Calculated properties

Calculations on H2O adsorbed on a full inhibitor layer of 2,2,6,6-tetramethyl-3,5-heptanedione (enol) (bound by Hthd → C11H19O2* + ½ H2; 1.9 per nm²) on bare Ru(0001) surface (lateral cell area: 1.57 nm²) with r²SCAN+rVV10 (remark: the reference surface relaxed to a lower form) yield a change in the cell's dipole moment on adsorption (positive if its positive end points outward) of 0.05 e Å, a work-function shift on adsorption of -0.06 eV, a zero-point correction to the adsorption energy, ΔE_ZPE of 0.13 eV and a ΔS_ads^harm at 250 °C, 1 bar of -161 J/(mol K).
Calculations on H2 adsorbed on a full inhibitor layer of 3-hexyne (bound by hexyne → C6H9* + ½ H2; 3.4 per nm²) on bare Co(0001) (1.47 nm² cell) with r²SCAN+rVV10 yield a change in the cell's dipole moment on adsorption (positive if its positive end points outward) of 0.00 e Å, a work-function shift on adsorption of 0.00 eV, a zero-point correction to the adsorption energy, ΔE_ZPE of 0.03 eV and a ΔS_ads^harm at 250 °C, 1 bar of -56 J/(mol K).
With r²SCAN+rVV10, we obtain for bis(ethylbenzene)molybdenum adsorbed on α-cristobalite SiO2(101) slab with 4.9 Si-H terminations per nm² of surface (lateral cell area: 1.63 nm²) a change in the cell's dipole moment on adsorption (positive if its positive end points outward) of 0.08 e Å, a zero-point correction to the adsorption energy, ΔE_ZPE of 0.02 eV and a ΔS_ads^harm at 250 °C, 1 bar of -193 J/(mol K).
Calculations on H2 adsorbed on a full inhibitor layer of pyridine (bound by pyridine → C5H4N* + H*; 3.8 per nm²) on clean C54-TiSi2(001) (lateral cell area: 1.57 nm²) with r²SCAN+rVV10 (remark: the slab has a lower form) yield a change in the cell's dipole moment on adsorption (positive if its positive end points outward) of 0.01 e Å, a work-function shift on adsorption of -0.01 eV, a zero-point correction to the adsorption energy, ΔE_ZPE of 0.15 eV and a ΔS_ads^harm at 250 °C, 1 bar of -123 J/(mol K).
With r²SCAN+rVV10, we obtain for tetrakis(ethylmethylamido)hafnium adsorbed on 2×1 reconstruction of Si(100) with one NH2 and one H coadsorbed on each dimer and NH2 at the same end of every dimer in a row (lateral cell area: 1.18 nm²) (remark: crowded by its periodic images) a change in the cell's dipole moment on adsorption (positive if its positive end points outward) of -0.17 e Å, a zero-point correction to the adsorption energy, ΔE_ZPE of 0.07 eV and a ΔS_ads^harm at 250 °C, 1 bar of -255 J/(mol K).
With r²SCAN+rVV10, we obtain for H2 adsorbed on amorphous Ta2O5 with 4.7 OH per nm², carrying the product of O-H* + Ru(acac)3 → O-Ru(acac)2* + Hacac (lateral cell area: 1.27 nm²) (remark: one patch of a glass that a learned potential made; the slab has a lower form) a change in the cell's dipole moment on adsorption (positive if its positive end points outward) of -0.05 e Å, a zero-point correction to the adsorption energy, ΔE_ZPE of 0.17 eV and a ΔS_ads^harm at 250 °C, 1 bar of -119 J/(mol K).
With r²SCAN+rVV10, we obtain for H2 adsorbed on β-Si3N4(0001) with 6.0 OH and 6.0 NH per nm², carrying the product of O-H* + Mo(NMe2)4 → O-Mo(NMe2)3* + HNMe2 (1.50 nm² cell) (remark: a bond of the adsorbed molecule is much longer than in the gas; the precursor's own reaction is doubtful; the slab has a lower form) a change in the cell's dipole moment on adsorption (positive if its positive end points outward) of 0.09 e Å, a zero-point correction to the adsorption energy, ΔE_ZPE of 0.19 eV and a ΔS_ads^harm at 250 °C, 1 bar of -133 J/(mol K).
Calculations on dimethylbis(methylcyclopentadienyl)hafnium adsorbed on disordered RuO2/Ru(0001) with 3.8 OH nm⁻², a stand-in for ruthenium's native oxide (lateral cell area: 1.57 nm²) with r²SCAN+rVV10 (remark: one patch of a glass that a learned potential made) yield a change in the cell's dipole moment on adsorption (positive if its positive end points outward) of 1.17 e Å, a work-function shift on adsorption of -1.34 eV, a zero-point correction to the adsorption energy, ΔE_ZPE of 0.09 eV and a ΔS_ads^harm at 250 °C, 1 bar of -225 J/(mol K).
Calculations on bis(cyclopentadienyl)ruthenium adsorbed on clean amorphous Al2O3 (lateral cell area: 1.11 nm²) with r²SCAN+rVV10 (remark: includes a rearrangement of the surface; one patch of a glass that a learned potential made) yield a change in the cell's dipole moment on adsorption (positive if its positive end points outward) of 1.41 e Å, a zero-point correction to the adsorption energy, ΔE_ZPE of 0.06 eV and a ΔS_ads^harm at 250 °C, 1 bar of -177 J/(mol K).
With r²SCAN+rVV10, we obtain for H2 adsorbed on a full inhibitor layer of 1-hexyne (bound by BuCCH → C6H9* + ½ H2; 5.6 per nm²) on TiN(100) (clean surface) (lateral cell area: 1.78 nm²) a change in the cell's dipole moment on adsorption (positive if its positive end points outward) of 0.04 e Å, a work-function shift on adsorption of -0.04 eV, a zero-point correction to the adsorption energy, ΔE_ZPE of 0.14 eV and a ΔS_ads^harm at 250 °C, 1 bar of -110 J/(mol K).
With r²SCAN+rVV10, we obtain for bis(ethylcyclopentadienyl)ruthenium adsorbed on pristine tetragonal W2N(001) adopting the β-Mo2N structure (lateral cell area: 1.46 nm²) (remark: crowded by its periodic images; the adsorbed molecule has a nearly broken bond; the slab has a lower form) a change in the cell's dipole moment on adsorption (positive if its positive end points outward) of 0.43 e Å, a work-function shift on adsorption of -0.55 eV, a zero-point correction to the adsorption energy, ΔE_ZPE of -0.27 eV and a ΔS_ads^harm at 250 °C, 1 bar of -227 J/(mol K).
With r²SCAN+rVV10, we obtain for dicarbonyl(methylcyclopentadienyl)(nitrosyl)molybdenum adsorbed on amorphous WO3 with 4.1 × 10¹⁴ OH/cm² (model of W native oxide) (lateral cell area: 1.46 nm²) (remark: one patch of a glass that a learned potential made) a change in the cell's dipole moment on adsorption (positive if its positive end points outward) of 0.40 e Å, a zero-point correction to the adsorption energy, ΔE_ZPE of 0.03 eV and a ΔS_ads^harm at 250 °C, 1 bar of -192 J/(mol K).
With r²SCAN+rVV10, we obtain for tricarbonyl(trimethylenemethane)ruthenium adsorbed on Cu(100)-c(2×2)-Cl (fourfold hollow sites) (lateral cell area: 1.01 nm²) a change in the cell's dipole moment on adsorption (positive if its positive end points outward) of 0.08 e Å, a work-function shift on adsorption of -0.15 eV, a zero-point correction to the adsorption energy, ΔE_ZPE of 0.01 eV and a ΔS_ads^harm at 250 °C, 1 bar of -169 J/(mol K).
Calculations on RuO4 adsorbed on surface-chlorinated (-111)-oriented monoclinic HfO2 carrying 2.3 terminally bound and 6.9 bridge-bonded Cl per nm² (lateral cell area: 1.31 nm²) with r²SCAN+rVV10 (remark: includes the strain of a crowded layer) yield a change in the cell's dipole moment on adsorption (positive if its positive end points outward) of 0.02 e Å, a zero-point correction to the adsorption energy, ΔE_ZPE of 0.01 eV and a ΔS_ads^harm at 250 °C, 1 bar of -134 J/(mol K).
Calculations on H2 adsorbed on AlN(0001), with NH2 on three in four of the top Al atoms and NH3 on the rest, carrying the product of Ru(C6H6)(chd) → Ru(C6H6)* + chd (lateral cell area: 1.00 nm²) with r²SCAN+rVV10 (remark: its electronic state is in doubt; the polar slab has an unscreened field; the precursor's own reaction is doubtful; the reference surface relaxed to a lower form) yield a change in the cell's dipole moment on adsorption (positive if its positive end points outward) of -0.01 e Å and a zero-point correction to the adsorption energy, ΔE_ZPE of 0.06 eV.
Calculations on H2 adsorbed on a full inhibitor layer of benzenethiol (bound by PhSH → C6H5S* + ½ H2; 2.0 per nm²) on bare W(110) surface (lateral cell area: 1.48 nm²) with r²SCAN+rVV10 yield a change in the cell's dipole moment on adsorption (positive if its positive end points outward) of 0.01 e Å, a work-function shift on adsorption of -0.01 eV, a zero-point correction to the adsorption energy, ΔE_ZPE of 0.04 eV and a ΔS_ads^harm at 250 °C, 1 bar of -65 J/(mol K).
With r²SCAN+rVV10, we obtain for SiCl4 adsorbed on Si0.5Ge0.5(100)-(2×1) with the dangling bond of each dimer atom saturated by one Cl (lateral cell area: 1.22 nm²) (remark: one random arrangement of the alloy) a change in the cell's dipole moment on adsorption (positive if its positive end points outward) of -0.01 e Å, a zero-point correction to the adsorption energy, ΔE_ZPE of 0.01 eV and a ΔS_ads^harm at 250 °C, 1 bar of -145 J/(mol K).